First-principles data

trigonal ordered TiS1.5Se0.5 in P3m1, #156 by LDA (VWN) -> DOS near E_F (about ±0.2 eV) 0.264 states/eV per atom
orthorhombic IrPtGe2 in Pmn2_1, #31 by rev-vdW-DF2 -> DOS near E_F (about ±0.2 eV) 0.152 states/eV per atom
Al2Se2Te in R3m by vdW-DF-cx -> DOS near E_F (about ±0.2 eV) 0.200 states/eV per atom
hexagonal ordered Sn0.5Ge0.5 in P6_3/mmc, #194 by PBEsol (remark: doubtful: it relaxed to a cell whose proportions differ from the given one's by over 8%) -> DOS near E_F (about ±0.2 eV) 0.520 states/eV per atom, mean carrier speed at the Fermi energy 9.878 10⁵ m/s, ΔE relative to F222 40.64 meV/atom
bcc Cr by r2SCAN -> DOS near E_F (about ±0.2 eV) 0.609 states/eV per atom, mean carrier speed at the Fermi energy 5.676 10⁵ m/s, shear modulus (VRH average) 143.9 GPa, modulus of elasticity (Hill average) 369.9 GPa, elastic tensor component C11 571.9 GPa, elastic tensor component C12 144.6 GPa [experiment: shear modulus = 121 GPa (treated as isotropic solid), Young's modulus = 290 GPa (bcc), C11 = 346 GPa (single crystal), C12 = 67.8 GPa (bcc, single crystal, 298 K, adiabatic)]
NiAs-type FeS in P63/mmc, on the lattice of FeSe by MS2 -> DOS near E_F (about ±0.2 eV) 1.281 states/eV per atom, spin polarization near E_F -43.51 %, maximum atom-resolved spin moment 3.209 μB [experiment: unstrained FeS (NiAs type, P63/mmc): ordered moment = 4 μB (for Fe)]
LaPbGe in P-6m2 by PBEsol -> DOS near E_F (about ±0.2 eV) 0.569 states/eV per atom, mean carrier speed at the Fermi energy 5.668 10⁵ m/s
tetragonal ordered PtCd0.5Zn0.5 in P4/mmm, #123 by PW91 -> DOS near E_F (about ±0.2 eV) 0.223 states/eV per atom, mean carrier speed at the Fermi energy 10.72 10⁵ m/s
trigonal CuGaS2 in P3m1, #156, -1% (0001) biaxial strain by PBE (remark: doubtful) -> DOS near E_F (about ±0.2 eV) 0.099 states/eV per atom
orthorhombic PdNiGe2 in Pmn2_1, #31, +3.6% (001) biaxial strain by r2SCAN -> DOS near E_F (about ±0.2 eV) 0.287 states/eV per atom
rhombohedral Zr4CN3 in R-3m, #166 by r2SCAN -> DOS near E_F (about ±0.2 eV) 0.285 states/eV per atom
monoclinic LaCoP3 in C2/m, #12 by PBE -> DOS near E_F (about ±0.2 eV) 0.574 states/eV per atom, spin polarization near E_F 1.20 %, maximum atom-resolved spin moment 0.463 μB
MnP-type PdSn, +1% biaxial (010) strain at constant perpendicular cell length by PW91 -> DOS near E_F (about ±0.2 eV) 0.246 states/eV per atom
rhombohedral MnCo3PbGe3 in R3, #146, constrained to the MnCo3PbSi3 lattice by PBEsol -> DOS near E_F (about ±0.2 eV) 0.628 states/eV per atom, spin polarization near E_F -58.97 %, maximum atom-resolved spin moment 1.593 μB
monoclinic Ti3Se4 in C2/m, #12, under +4.5% shear between [001] and [010] by PBEsol -> DOS near E_F (about ±0.2 eV) 0.844 states/eV per atom, maximum atom-resolved spin moment 0.000 μB, total energy per atom referenced to zero strain 5.965 meV/atom, shear component of the stress tensor 2.270 GPa
B2 RhAl by PBEsol (remark: doubtful: the average over energy may be far from the value at the Fermi level itself, and can even change the other way) -> DOS near E_F (about ±0.2 eV) 0.266 states/eV per atom
trigonal LiMg2 in P-3m1, #164, +0.75% strain applied along the [11-20] axis by PBEsol -> DOS near E_F (about ±0.2 eV) 0.436 states/eV per atom, total energy per atom referenced to zero strain 0.184 meV/atom, uniaxial stress (tension positive) 0.281 GPa
orthorhombic PtNiGe2 in Pmn2_1, #31 by PBE -> DOS near E_F (about ±0.2 eV) 0.331 states/eV per atom
trigonal NiAuPd2In2 in P3m1, #156, constrained to the NiAuCu2In2 lattice by rSCAN -> DOS near E_F (about ±0.2 eV) 0.381 states/eV per atom
cubic ScSb in Fm-3m, #225, constrained to the ScSe lattice by SCAN -> DOS near E_F (about ±0.2 eV) 0.159 states/eV per atom, mean carrier speed at the Fermi energy 8.429 10⁵ m/s
Nb4CN3 in R-3m, +1.5% shear strain between [0001] and [1-100] by PBEsol -> DOS near E_F (about ±0.2 eV) 0.418 states/eV per atom, total energy per atom referenced to zero strain 1.557 meV/atom, shear component of the stress tensor 3.077 GPa
L21 Ru2FeSn by rev-vdW-DF2 -> DOS near E_F (about ±0.2 eV) 0.607 states/eV per atom, mean carrier speed at the Fermi energy 3.569 10⁵ m/s, spin polarization near E_F 52.46 %, shear modulus (VRH average) 91.01 GPa, modulus of elasticity (Hill average) 239.0 GPa, elastic tensor component C11 305.4 GPa
PdPtSn8 in C222, +1.5% uniaxial strain along [100] by PBE -> DOS near E_F (about ±0.2 eV) 0.423 states/eV per atom, total energy per atom referenced to zero strain 1.480 meV/atom, uniaxial stress (tension positive) 1.129 GPa
orthorhombic MoZrS4 in Cmmm, #65 by GFN1-xTB (tight binding) (remark: doubtful: it relaxed to a cell whose proportions differ from the given one's by over 8%) -> DOS near E_F (about ±0.2 eV) 1.380 states/eV per atom
alpha-Sn by PBEsol+SOC -> DOS near E_F (about ±0.2 eV) 0.071 states/eV per atom
orthorhombic W5Mo2 in Fmmm, #69 by rev-vdW-DF2 -> DOS near E_F (about ±0.2 eV) 0.542 states/eV per atom
Cs2NaCoF6 in Fm-3m, -1.5% uniaxial strain along [111] by PBE (remark: doubtful: the average over energy may be far from the value at the Fermi level itself, and can even change the other way) -> DOS near E_F (about ±0.2 eV) 0.756 states/eV per atom
ZrMoN2 in P-3m1, +3% biaxial strain in the (11-20) plane by optB86b-vdW -> DOS near E_F (about ±0.2 eV) 0.315 states/eV per atom
hexagonal ScBN2 in P-6m2, #187, constrained to the AlBN2 lattice by LDA (remark: doubtful) -> DOS near E_F (about ±0.2 eV) 0.101 states/eV per atom
NbWTe4, freestanding sheet, uniaxially strained in-plane by +3%, normal to a shortest lattice vector, remaining dimensions unchanged by PBE -> DOS near E_F (about ±0.2 eV) 0.695 states/eV per atom, total energy per atom referenced to zero strain 7.713 meV/atom, 2D uniaxial stress σ (positive in tension) 2.070 N/m
trigonal In2GaAlSb4 in P3m1, #156, -3.6% (11-20) biaxial strain by TPSS -> DOS near E_F (about ±0.2 eV) 0.028 states/eV per atom
tetragonal HgSnSTe in P4/mmm, #123, at p = 1.5 GPa by PBE -> DOS near E_F (about ±0.2 eV) 0.385 states/eV per atom, mean carrier speed at the Fermi energy 6.773 10⁵ m/s